r2SCAN gives tetragonal FeCoNi6 (space group P4/mmm, No. 123) an absorption cross section per unit volume of a small sphere in water from 400 to 700 nm of 12 μm²/μm³ and an absorption cross section per unit volume of a small sphere in water from 700 to 1350 nm of 3.7 μm²/μm³.
r2SCAN gives orthorhombic TaWB (space group Cmcm, No. 63) an absorption cross section per unit volume of a small sphere in water from 400 to 700 nm of 11 μm²/μm³ and an absorption cross section per unit volume of a small sphere in water from 700 to 1350 nm of 4.9 μm²/μm³.
r2SCAN predicts that Y2Mg3Ag4 (space group P-3m1) has an absorption cross section per unit volume of a small sphere in water from 400 to 700 nm of 28 μm²/μm³ and an absorption cross section per unit volume of a small sphere in water from 700 to 1350 nm of 5.0 μm²/μm³.
r2SCAN predicts that hexagonal YPd2Zn3 (space group P6/mmm, No. 191) has an absorption cross section per unit volume of a small sphere in water from 400 to 700 nm of 31 μm²/μm³ and an absorption cross section per unit volume of a small sphere in water from 700 to 1350 nm of 3.5 μm²/μm³.
r2SCAN gives Cu2MnInS4 (space group I-42m) an absorption cross section per unit volume of a small sphere in water from 400 to 700 nm of 4.1 μm²/μm³ and an absorption cross section per unit volume of a small sphere in water from 700 to 1350 nm of 14 μm²/μm³.
r2SCAN predicts that orthorhombic Sc4AuCSb (space group Cmcm, No. 63) has an absorption cross section per unit volume of a small sphere in water from 400 to 700 nm of 14 μm²/μm³ and an absorption cross section per unit volume of a small sphere in water from 700 to 1350 nm of 6.7 μm²/μm³.
r2SCAN predicts that tetragonal PuIn (space group P4/mmm, No. 123) has an absorption cross section per unit volume of a small sphere in water from 400 to 700 nm of 17 μm²/μm³ and an absorption cross section per unit volume of a small sphere in water from 700 to 1350 nm of 4.6 μm²/μm³.
r2SCAN predicts that orthorhombic Mo12Al3Si (space group Pmmm, No. 47) has an absorption cross section per unit volume of a small sphere in water from 400 to 700 nm of 9.2 μm²/μm³ and an absorption cross section per unit volume of a small sphere in water from 700 to 1350 nm of 3.4 μm²/μm³.
r2SCAN predicts that orthorhombic Sr3Zn3Al8 (space group Immm, No. 71) has an absorption cross section per unit volume of a small sphere in water from 400 to 700 nm of 12 μm²/μm³ and an absorption cross section per unit volume of a small sphere in water from 700 to 1350 nm of 4.5 μm²/μm³.
r2SCAN gives cubic MnCoPtGa (space group F-43m, No. 216) an absorption cross section per unit volume of a small sphere in water from 400 to 700 nm of 12 μm²/μm³ and an absorption cross section per unit volume of a small sphere in water from 700 to 1350 nm of 11 μm²/μm³.
r2SCAN gives tetragonal MgRuAl (space group I4mm, No. 107) an absorption cross section per unit volume of a small sphere in water from 400 to 700 nm of 16 μm²/μm³ and an absorption cross section per unit volume of a small sphere in water from 700 to 1350 nm of 6.4 μm²/μm³.
r2SCAN gives tetragonal BaRuSn4 (space group I4/mcm, No. 140) an absorption cross section per unit volume of a small sphere in water from 400 to 700 nm of 10 μm²/μm³ and an absorption cross section per unit volume of a small sphere in water from 700 to 1350 nm of 6.6 μm²/μm³.
r2SCAN predicts that monoclinic HfZn2Ga5 (space group C2/m, No. 12) has an absorption cross section per unit volume of a small sphere in water from 400 to 700 nm of 7.6 μm²/μm³ and an absorption cross section per unit volume of a small sphere in water from 700 to 1350 nm of 3.0 μm²/μm³.
r2SCAN predicts that La2NiRh3Sb4 (space group P-4m2) has an absorption cross section per unit volume of a small sphere in water from 400 to 700 nm of 19 μm²/μm³ and an absorption cross section per unit volume of a small sphere in water from 700 to 1350 nm of 8.8 μm²/μm³.
r2SCAN gives LaZrS3 (space group Cmcm) an absorption cross section per unit volume of a small sphere in water from 400 to 700 nm of 6.0 μm²/μm³ and an absorption cross section per unit volume of a small sphere in water from 700 to 1350 nm of 11 μm²/μm³.
r2SCAN gives cubic EuRh3C (space group Pm-3m, No. 221) an absorption cross section per unit volume of a small sphere in water from 400 to 700 nm of 13 μm²/μm³ and an absorption cross section per unit volume of a small sphere in water from 700 to 1350 nm of 3.4 μm²/μm³.
r2SCAN gives cubic Rb3Cd4F12 (space group Im-3m, No. 229) an absorption cross section per unit volume of a small sphere in water from 400 to 700 nm of 0.67 μm²/μm³ and an absorption cross section per unit volume of a small sphere in water from 700 to 1350 nm of 5.8 μm²/μm³.
r2SCAN predicts that LaNi3CuZn (space group P2/m) has an absorption cross section per unit volume of a small sphere in water from 400 to 700 nm of 18 μm²/μm³ and an absorption cross section per unit volume of a small sphere in water from 700 to 1350 nm of 4.0 μm²/μm³.
r²SCAN+rVV10 predicts that Sn2Bi2Po5 (space group P-3m1) has an absorption cross section per unit volume of a small sphere in water from 400 to 700 nm of 6.5 μm²/μm³ and an absorption cross section per unit volume of a small sphere in water from 700 to 1350 nm of 1.4 μm²/μm³.
r2SCAN predicts that tetragonal SrMgRu2Ge2 (space group P4mm, No. 99) has an absorption cross section per unit volume of a small sphere in water from 400 to 700 nm of 17 μm²/μm³ and an absorption cross section per unit volume of a small sphere in water from 700 to 1350 nm of 5.8 μm²/μm³.
r2SCAN predicts that ZrTaPd14 (space group P4/mmm) has an absorption cross section per unit volume of a small sphere in water from 400 to 700 nm of 11 μm²/μm³ and an absorption cross section per unit volume of a small sphere in water from 700 to 1350 nm of 4.6 μm²/μm³.
r2SCAN gives tetragonal Ru2TiSi (space group P4/mmm, No. 123) an absorption cross section per unit volume of a small sphere in water from 400 to 700 nm of 6.2 μm²/μm³ and an absorption cross section per unit volume of a small sphere in water from 700 to 1350 nm of 1.9 μm²/μm³.
r2SCAN gives orthorhombic La2Mg4RuPd (space group Amm2, No. 38) an absorption cross section per unit volume of a small sphere in water from 400 to 700 nm of 21 μm²/μm³ and an absorption cross section per unit volume of a small sphere in water from 700 to 1350 nm of 5.9 μm²/μm³.
r2SCAN gives tetragonal Sr2Au3GaAl4 (space group P-4m2, No. 115) an absorption cross section per unit volume of a small sphere in water from 400 to 700 nm of 23 μm²/μm³ and an absorption cross section per unit volume of a small sphere in water from 700 to 1350 nm of 5.0 μm²/μm³.
r2SCAN predicts that orthorhombic TiNb2V2B6 (space group Cmmm, No. 65) has an absorption cross section per unit volume of a small sphere in water from 400 to 700 nm of 13 μm²/μm³ and an absorption cross section per unit volume of a small sphere in water from 700 to 1350 nm of 4.8 μm²/μm³.
r2SCAN predicts that tetragonal MnFe (space group P4/nmm, No. 129) has an absorption cross section per unit volume of a small sphere in water from 400 to 700 nm of 16 μm²/μm³ and an absorption cross section per unit volume of a small sphere in water from 700 to 1350 nm of 4.4 μm²/μm³.
r2SCAN gives orthorhombic MgAu8Sn2 (space group Immm, No. 71) an absorption cross section per unit volume of a small sphere in water from 400 to 700 nm of 18 μm²/μm³ and an absorption cross section per unit volume of a small sphere in water from 700 to 1350 nm of 2.3 μm²/μm³.
r2SCAN predicts that tetragonal Zr4CuP (space group P4/mcc, No. 124) has an absorption cross section per unit volume of a small sphere in water from 400 to 700 nm of 17 μm²/μm³ and an absorption cross section per unit volume of a small sphere in water from 700 to 1350 nm of 4.6 μm²/μm³.
r2SCAN predicts that orthorhombic Na3Sr7Pt2 (space group Cmmm, No. 65) has an absorption cross section per unit volume of a small sphere in water from 400 to 700 nm of 67 μm²/μm³ and an absorption cross section per unit volume of a small sphere in water from 700 to 1350 nm of 7.7 μm²/μm³.
r2SCAN gives orthorhombic La2Ni4Al5 (space group Fmmm, No. 69) an absorption cross section per unit volume of a small sphere in water from 400 to 700 nm of 16 μm²/μm³ and an absorption cross section per unit volume of a small sphere in water from 700 to 1350 nm of 6.9 μm²/μm³.
r²SCAN+rVV10 gives monoclinic Ba5InBr5 (space group C2/m, No. 12) an absorption cross section per unit volume of a small sphere in water from 400 to 700 nm of 20 μm²/μm³ and an absorption cross section per unit volume of a small sphere in water from 700 to 1350 nm of 11 μm²/μm³.
r2SCAN gives tetragonal La2RhIr3Si4 (space group P-4m2, No. 115) an absorption cross section per unit volume of a small sphere in water from 400 to 700 nm of 18 μm²/μm³ and an absorption cross section per unit volume of a small sphere in water from 700 to 1350 nm of 5.4 μm²/μm³.